Computed values

Calculations on In incorporated on the Cd sublattice (In_Cd) (next to 3 S and 1 Se) in ordered Cd₀.₄Zn₀.₆S₀.₂Se₀.₈ (R3m, #160) (1 in 8) with SOGGA yield a calculated maximum gap around the Fermi energy of 0.550 eV and a calculated energy of the lowest unoccupied state relative to the highest occupied state of 0.000 eV.
Calculations on Hf₄GaGeC₂ (112̄0) (P6̄m2, #187) (4.9 Å film) with HISS yield a N(E) within ~0.2 eV of E_F of 0.487 states/eV per atom.
Calculations on the (100) surface of MoIr4Cu3Al4 (C2) (4.1 Å film) with vdW-DF yield a N(E) within ~0.2 eV of E_F of 0.768 states/eV per atom.
With mTASK, we obtain for Zn₃Cd₃S₄Se₂ (P1, #1) an electron band mass of 0.20 mₑ.
With HSE12, we obtain for the (010) facet of Ba₂MgAl₂As₄ (barium magnesium aluminum arsenide) (C2/m, #12) (4.0 Å film) an electron affinity of 2.00 eV.
With r2SCAN, we obtain for Br incorporated on the Se sublattice (Br_Se) (site 2 of 2) in Ag₂HgSiSe₃Te (Cm, #8) (1 in 12) an a-axis lattice constant of 8.622 Å, a lattice constant b of 8.855 Å, a unit-cell parameter c of 7.191 Å and a per-atom volume change ΔV/V_0 of 2.891 %.
With r2SCAN, we obtain for AuInSn (Cm) an a-axis lattice constant of 8.120 Å, a lattice constant b of 4.688 Å and a unit-cell parameter c of 15.63 Å.
With r²SCAN+rVV10, we obtain for Sb incorporated on the Sn sublattice (Sb_Sn) (site 2 of 3) in HfSn₃S₈ (hafnium tin sulfide) (Pm, #6) (1 in 6) a calculated energy of the lowest unoccupied state relative to the highest occupied state of 0.000 eV.
Calculations on V3Fe2 (P4/mmm) with PBEsol (remark: doubtful: two programs disagree under PBEsol) yield a spin polarization near the Fermi level of 44.04 %.
With MACE-MPA-0 (machine-learned potential), we obtain for intermetallic W₃Co₂Rh (P1̄, #2) a cell volume per atom of 13.6 Å³/atom.
Calculations on the (110) surface of YAg8 (I4/mmm) (6.2 Å film) with PBEsol yield a specific surface energy of 1.02 J/m^2.
With HSE06, we obtain for intermetallic Ba₃SrCa₂ (P4/mmm, #123) a calculated band gap of 0.00 eV.
Calculations on ordered CdS₀.₄Se₀.₆ (100) (I4̄m2, #119) (4.2 Å film) with r²SCAN+D3(BJ) yield a specific surface energy of 0.45 J/m^2.
Calculations on the (11-20) surface of Rb2K2CdP2 (R-3m) (11.6 Å film) with HSE06 yield an electron affinity of 1.85 eV.
Calculations on a neutral Se-site vacancy (V_Se) (site 7 of 7) in ordered ZnS₀.₁₂₅Se₀.₈₇₅ (P3m1, #156) (48-atom cell, from the pure elements) with r2SCAN yield an E_form of 3.93 eV.
With r2SCAN, we obtain for C incorporated on the B sublattice (C_B) in IrB (iridium boride) (P6̄m2, #187) (1 in 18) a substitutional energy of 2.69 eV.
With r²SCAN+SOC, we obtain for Sc substituting for Y (site 3 of 3) in MgY3Ag4 (P4/mmm) (1 in 12) a N(E) within ~0.4 eV of E_F of 0.674 states/eV per atom.
With r2SCAN, we obtain for Ta₂NbC₃ (tantalum niobium carbide) (Cmcm, #63) an a-axis lattice constant of 4.466 Å, a lattice constant b of 13.46 Å, a unit-cell parameter c of 4.466 Å, a mass density of 12.15 g cm⁻³, a nearest-neighbor distance averaged over all atoms of 2.226 Å and a separation of the closest pair of atoms of 2.220 Å.
Calculations on the (010) facet of ZnTe (zinc telluride) (Pmmn, #59) (13.2 Å film) with PBEsol yield a specific surface energy of 0.18 J/m^2. Experimentally, ZnTe (F-43m) has a surface energy of 0.56 J/m² ((110) face, fracture energy, fracture experiments).
Calculations on intermetallic TiAl₂ (001) (I4₁/amd, #141) (18.1 Å film) with LDA (remark: doubtful: it includes the strain energy of another functional's geometry) yield a specific surface energy of 1.86 J/m^2.
With r2SCAN, we obtain for the (010) surface of Ti2HgBr4 (C2/m) (5.2 Å film) a calculated band gap of 0.46 eV.
Calculations on Pb₃CdS₂Se₂ (R3̄m, #166) with LDA (remark: doubtful) yield an electron band mass of 0.21 mₑ.
With LDA, we obtain for a 2D form of ordered GaSe₀.₅S₀.₅ (Pmn2₁, #31) (2 layers) an electron affinity of 4.24 eV.
With HSE06, we obtain for neutral Al on the Co site (Al_Co) in intermetallic Hf₃RhCo₂Al₃ (P31m, #157) (27-atom cell) a N(E) within ~0.4 eV of E_F of 0.388 states/eV per atom.